Calculated properties

Within a mean-field microkinetic model on optB88-vdW//rev-vdW-DF2 (worse than guessing on published processes), thermal atomic layer deposition of W on W(110) using W(CH3)6, O2 and NH3, pulsed in that order (doses: 10 Pa for 2 s then 100 Pa for 10 s then 100 Pa for 10 s, with 5 s purges) (remark: this model missed its lab check; the model has no sink for the precursor's carbon, so any that stays limits growth; saturation is unsure, as dense layers rebuild the surface) is found to have a lowest temperature of the ALD window (scanned from 50 to 400 °C) of 250 °C.